Simulation summary

| Crystal | Space group | System | Functional | Strain energy per atom [meV per atom] | Average in-plane stress (tensile positive) [GPa] |
|---|---|---|---|---|---|
| SnSi2O6 | C222 | +1.6% biaxial strain in the (001) plane | rigid-ion Morse (force field) | 2.513 | 1.492 |